PBEsol run on HfSnO4 (space group I41/a, #88) (remark: doubtful: it includes the strain energy of another functional's geometry) finished: formation energy = -2.58 eV per atom